We ran LAK on r2SCAN geometries on an In atom (bonded to 5 O; 3.11 Å from the defect) at interstitial H (charge +1; as a hydroxyl; nearest metals Zn at 2.5 Å, In at 2.8 Å, In at 2.8 Å, Ga at 3.0 Å and In at 3.1 Å) in InGaZnO4 quenched into the amorphous state at 270 K ps⁻¹ (remark: such values missed their lab check, which had only other elements; a learned potential made the glass) and found that its quadrupole coupling C_Q of ¹¹⁵In is 170 MHz.